DFT results

1. C2 Si1 Zr1 (space group R3m, No. 160): PET-OMAD-S (machine-learned potential) (remark: doubtful: the cell is unstable against strain in DFT) bulk modulus 160 GPa
2. Cd3Mg3SSe5 (space group P3m1): DFT (PBE) bulk modulus 46 GPa
3. carborundum (SiC) (space group P-6m2, No. 187): r2SCAN meta-GGA bulk modulus 204 GPa; vs experiment: SiC (cubic, F-43m): bulk modulus = 225 GPa
4. zinc-blende Si0.5Ge0.5: MACE-MPA-0 (machine-learned potential) bulk modulus 75 GPa
5. La2 O6 Sc1 Y1 (space group Pm, No. 6): SevenNet-l3i5 (machine-learned potential) bulk modulus 50 GPa
6. Sr2TiSnO6 (space group Fm-3m): DFT (PBE) bulk modulus 155 GPa
7. C2 Si1 Ti1 (space group R3m, No. 160): SevenNet-l3i5 (machine-learned potential) bulk modulus 159 GPa
8. TlGaF4 (space group I-4m2): PET-MAD-S 1.6 (machine-learned potential) bulk modulus 27 GPa
9. cubic perovskite rubidium magnesium trifluoride: SevenNet-0 (machine-learned potential) bulk modulus 63 GPa
10. Cu2Pt3 (space group P-3m1): EAM (force field) bulk modulus 204 GPa
11. cubic strontium titanium trioxide (space group Pm-3m, No. 221): DFT (PBE) bulk modulus 169 GPa; vs experiment: bulk modulus = 173.3 GPa (cubic perovskite)
12. Au1 K1 O6 Se1 (space group P312, No. 149): DFT (PBE) bulk modulus 53 GPa